{"formula": "amorphous InGaZnO4 of low density (5.24 g/cm³)", "case": "O atom (bonded to 1 Ga and 2 Zn; 2.98 Å from the defect) at an O vacancy holding one H (charge -1; as H on metal; the missing O was bonded to 2 In and 2 Zn; nearest metals In at 1.5 Å, In at 2.1 Å, Zn at 2.5 Å, Zn at 2.6 Å and Ga at 3.9 Å)", "xc": "HSE06 on r2SCAN geometries", "remark": "such values missed their lab check; a learned potential made the glass; metals trap two of the electrons, and in HSE06 such forms are almost never as stable as charge +1", "C_Q (e²qQ/h) of ¹⁷O [MHz]": 3.19}